| Compound | Space group | Case | Theory | Remark | ΔE<sub>f</sub> [eV] |
|---|---|---|---|---|---|
| Ca2MnPt4Ga3 | P-4m2 | neutral N interstitial, 30-atom cell, from the pure elements | r²SCAN+rVV10 | doubtful: it includes the strain energy of another functional's geometry | 0.7 |
| Sc6SnSe5 | C2/m | neutral Se vacancy (site 1 of 3), 36-atom cell, from the pure elements | hybrid DFT (HSE06) | doubtful: it includes the strain energy of another functional's geometry | 3.9 |
| In<sub>5</sub>Al | Fmmm | neutral Al on the In site (Al<sub>In</sub>) (10-fold site), 24-atom cell, In-rich | r²SCAN+rVV10 | doubtful | -0.2 |
| Au<sub>3</sub>Ag<sub>7</sub>In<sub>2</sub> | P3m1 | neutral Ag vacancy (V<sub>Ag</sub>) (site 5 of 7), 48-atom cell, from the pure elements | DFT (r2SCAN) | - | 0.7 |
| ScHfZr<sub>6</sub> | P-6m2 | neutral Zr vacancy (V<sub>Zr</sub>) (site 2 of 2), 24-atom cell, from the pure elements | PET-OMat-S (machine-learned potential) | - | 2.3 |
| Mg<sub>2</sub>Au<sub>4</sub>Sn | C2/m | neutral Au vacancy (V<sub>Au</sub>) (next to 8 Au and 6 Mg), 42-atom cell, from the pure elements | AM05 | doubtful: it includes the strain energy of another functional's geometry | 0.8 |
| Ba<sub>4</sub>SrAu<sub>2</sub>O<sub>8</sub> | I4/mmm | neutral Ba self-interstitial (Ba<sub>i</sub>), 30-atom cell, from the pure elements | MS-B86bl | doubtful: it includes the strain energy of another functional's geometry | 1.7 |
| LaCu2O4 | I41/a | neutral O vacancy, 28-atom cell, from the pure elements | DFT (r2SCAN) | - | 2.4 |
| UCr<sub>6</sub>P<sub>4</sub> | P-6m2 | neutral Cr on the P site (Cr<sub>P</sub>) (9-fold site), 33-atom cell, from the pure elements | rVV10 | doubtful: it includes the strain energy of another functional's geometry | 2.4 |
| Co<sub>4</sub>Cu<sub>7</sub>Al | Cm | neutral Co vacancy (V<sub>Co</sub>) (next to 1 Al, 4 Co and 7 Cu), 36-atom cell, from the pure elements | DFT (r2SCAN) | doubtful: it includes the strain energy of another functional's geometry | 0.9 |
| Ca<sub>4</sub>AuAgN<sub>2</sub> | Pm | neutral Ca vacancy (V<sub>Ca</sub>) (site 1 of 4), 32-atom cell, from the pure elements | PET-OMat-S (machine-learned potential) | - | 3.8 |
| Ti<sub>2</sub>NAs | P6<sub>3</sub>/mmc | neutral As vacancy (V<sub>As</sub>), 32-atom cell, from the pure elements | hybrid DFT (HSE06) | doubtful: it includes the strain energy of another functional's geometry | 2.7 |
| Hf<sub>3</sub>Zr<sub>3</sub>Nb<sub>2</sub>N<sub>8</sub> | C2/m | neutral Nb vacancy (V<sub>Nb</sub>), 48-atom cell, from the pure elements | DFT (r2SCAN) | - | 0.5 |
| Ga<sub>2</sub>AlSb<sub>3</sub> | Cm | neutral Ga vacancy (V<sub>Ga</sub>), 36-atom cell, from the pure elements | SevenNet-0 (machine-learned potential) | - | 1.2 |
| LaHfCo<sub>10</sub> | Pmmm | neutral Co vacancy (V<sub>Co</sub>) (site 3 of 5), 24-atom cell, from the pure elements | DFT (PBEsol) | - | 1.2 |
| NiNb<sub>2</sub>S<sub>6</sub> | C2/m | neutral S self-interstitial (S<sub>i</sub>), 27-atom cell, from the pure elements | hybrid DFT (HSE06) | doubtful: it includes the strain energy of another functional's geometry | 1.4 |